Computed values

brookite TiO2 [Pbca] was studied in Buckingham (force field), where its energy relative to the anatase structure equals -41.81 meV/atom.
fluorite-type SiO2 [Fm-3m] was studied in TPSS (remark: doubtful: it includes the strain energy of another functional's geometry), where its energy relative to the anatase structure equals 1027 meV/atom.